First-principles data

Calculations on NaAg3HfS4 (P-43m) with rSCAN yield a calculated largest energy gap near the Fermi level of 1.695 eV and a calculated energy of the lowest unoccupied state relative to the highest occupied state of 1.695 eV.